{"compound": "CdZnSSe", "space_group": "P3m1", "system": "at 2 GPa", "method": "LDA", "atomic volume [Å³/atom]": 22.0}